Relaxed structures from a DFT study of the gas-phase protolysis In(CH3O)2Cl + CH3OH → In(CH3O)3 + HCl

They can include metastable forms and fragments. Learned potentials proposed many of the starting structures.

A free molecule (2 C, 1 Cl, 6 H, 1 In and 2 O atoms, singlet), relaxed in ωB97X-D3(BJ):
12
pbc="F F F"
In 0.007 0.013 -0.017
C 2.871 0.124 0.575
H 2.613 -0.29 1.566
H 3.237 -0.707 -0.055
H 3.7 0.84 0.711
O 1.79 0.811 -0.037
C -2.824 0.21 -0.764
H -3.361 0.655 0.093
H -3.411 0.409 -1.676
H -2.791 -0.885 -0.613
O -1.539 0.792 -0.92
Cl -0.291 -1.972 1.137

A free molecule (3 C, 9 H, 1 In and 3 O atoms, singlet), relaxed in ωB97X-D3(BJ):
16
pbc="F F F"
In 0 0.001 -0.002
C 1.232 -2.234 1.464
H 0.912 -2.984 0.718
H 2.172 -2.59 1.919
H 0.464 -2.202 2.259
O 1.468 -0.962 0.886
C -2.842 -0.126 -0.757
H -3.749 -0.753 -0.713
H -3.076 0.841 -0.273
H -2.623 0.076 -1.822
O -1.788 -0.816 -0.108
C 1.61 2.359 -0.706
H 1.585 3.332 -1.227
H 1.929 2.543 0.336
H 2.385 1.737 -1.19
O 0.32 1.778 -0.782

The reactants' complex (3 C, 1 Cl, 10 H, 1 In and 3 O atoms, singlet), relaxed in ωB97X-D3(BJ):
18
pbc="F F F"
In 0.221 -0.565 -0.343
C 3.164 -0.101 -0.044
H 3.275 -1.202 -0.085
H 3.421 0.303 -1.042
H 3.911 0.285 0.672
O 1.875 0.299 0.37
C -2.002 -0.047 -2.218
H -2.981 0.461 -2.274
H -1.473 0.14 -3.172
H -2.19 -1.136 -2.148
O -1.286 0.461 -1.11
Cl 0.37 -2.818 -0.882
C -1.411 0.788 2.07
H -1.246 1.739 1.543
H -2.334 0.332 1.692
H -1.489 0.952 3.155
O -0.345 -0.143 1.799
H 0.52 0.251 2.017
